Calculated properties

- Hf5Rh4Ru (P4/mmm): r2SCAN mean atoms-in-molecules (AIM) charge on Hf 1.60 e, mean atoms-in-molecules (AIM) charge on Ru -1.60 e, mean atoms-in-molecules (AIM) charge on Rh -1.61 e